compound, symmetry, system, method, result, experiment
β-Y2Si2O7, -, "(100) biaxial strain, ε = +1.5%", HSE, calculated electronic band gap 6.57 eV, -
Pb3CdS4, Pmmm, -, GAM, E_f -0.40 eV/atom, -
La2S3, P-3m1, -, DSH, calculated E_g^dir 3.509 eV, "La2S3 (γ, Th3P4-defect structure, I-43d): optical gap = 2.9 eV"
Ti3Ru4Ir, R-3m, -, PET-MAD-S 1.6 (machine-learned potential), Voigt–Reuss–Hill shear modulus 57.78 GPa; E_VRH 158.0 GPa; elastic stiffness constant C11 293.1 GPa; elastic stiffness constant C12 183.4 GPa; elastic stiffness constant C13 126.4 GPa; elastic stiffness constant C33 327.3 GPa, -
B2Sc3N5, R3m, -, r²SCAN, lowest zone-centre optic mode frequency (negative when imaginary) -218.3 1/cm; direction-averaged optical dielectric constant 6.912; n_∞ (orientational average) 2.629; n_e − n_o -0.124, -
CaCu2Zn2B, P4/mmm, in the CaRu2Zn2B lattice, HSE, electronic DOS in a window of about ±0.2 eV centered on the Fermi energy 0.232 states/eV per atom, -
AlZrZn2, Amm2, -, HSE, calculated electronic band gap 0.00 eV, -
CdInAlO4, Imma, in the MgInAlO4 lattice, HSE, calculated E_g^dir 3.452 eV, -